DFT results

Task: estimate the r2SCAN result for ordered Sn$_{0.5}$Ge$_{0.5}$Te (010) in Cm (slab thickness = 8.6 Å).
Answer: conduction band minimum below the vacuum level 4.01 eV

Task: estimate the PBEsol result for FrLiMgTe$_{2}$ (100) in I$\bar{4}$m2 (slab thickness = 13.9 Å).
Answer: conduction band minimum below the vacuum level 2.86 eV